Computed values

KLaTi₂O₆ (Fm3̄m, No. 225) / PBEsol / volume 11.7 Å³ per atom
MnPtGe (P6₃/mmc, No. 194), AFM, alternating (101̄0) planes / PBE / volume 15.2 Å³ per atom